crystal  space group  case  theory  remark  result
Ag4Co3IrTe8  R-3m  -  PBEsol  -  electronic density of states near the Fermi level (within about 0.4 eV) 0.420 states/eV per atom; G_H 13.69 GPa; Hill-averaged Young's modulus 38.39 GPa; C11 76.09 GPa; C12 42.66 GPa; C13 53.54 GPa
Sc4Pd2NiZn(11-20) surface  R-3m  film 11.5 angstroms in thickness  HSE03  doubtful: it includes the strain energy of another functional's geometry  γ_surf 1.2 J/m^2